DFT results

| Crystal | Space group | Case | Method | Remark | Result | lab value |
|---|---|---|---|---|---|---|
| monoclinic Pb2NiWO6 | C2/m | - | DFT (PBEsol) | doubtful | orientationally averaged effective hole mass (harmonic average) 0.827 m₀ | - |
| monoclinic NaZrPO5 | C2/c | biaxially strained by +2.4% in the (001) plane | DFT (PBEsol) | doubtful | orientationally averaged effective hole mass (harmonic average) 0.864 m₀ | - |
| C6N6O3 | P21 | +0.75% biaxial strain in the (001) plane | PBEsol+D3 | doubtful | orientationally averaged effective hole mass (harmonic average) 6.088 m₀ | - |
| orthorhombic S | Cmcm | at p = 3 GPa | TASK | doubtful | orientationally averaged effective hole mass (harmonic average) 0.677 m₀ | - |
| monoclinic MnI2 | C2/m | in the MnAt2 lattice | r²SCAN+D3(BJ) | - | orientationally averaged effective hole mass (harmonic average) 0.796 m₀; maximum spin magnetic moment on a single atom 4.652 Bohr magnetons | unstrained MnI2 (trigonal, P-3m1): ordered moment = 4.6 μB (for Mn, 1.3 K) |
| orthorhombic Rb2LiAgBr2Cl2 | Pmm2 | - | DFT (PBEsol) | - | orientationally averaged effective hole mass (harmonic average) 1.016 m₀; median optical excitation energy 8.466 eV | - |
| cubic double perovskite Pb2ScNbO6 | - | - | DFT (PBEsol) | - | orientationally averaged effective hole mass (harmonic average) 0.450 m₀ | - |
| tetragonal LiIn2AsS2 | I-4m2 | - | optB88-vdW | - | orientationally averaged effective hole mass (harmonic average) 0.238 m₀ | - |
| rhombohedral In2S3 | R-3c | - | DFT (PBEsol) | - | orientationally averaged effective hole mass (harmonic average) 0.672 m₀ | - |
| C9H7N5 | P-1 | at 3 GPa | rVV10 | doubtful | orientationally averaged effective hole mass (harmonic average) 2.939 m₀ | - |
| rhombohedral SnGeSc4S8 | R3m | in the SnGeSc4Se8 lattice | r2SCAN meta-GGA | - | orientationally averaged effective hole mass (harmonic average) 1.265 m₀ | - |
| orthorhombic MgZn5S6 | C222 | uniaxial [001] strain of -1% | DFT (PBEsol) | - | orientationally averaged effective hole mass (harmonic average) 0.479 m₀; median optical excitation energy 6.198 eV; E_strained − E_unstrained 0.344 meV atom⁻¹; axial stress under uniaxial loading (tensile positive) -0.482 GPa | - |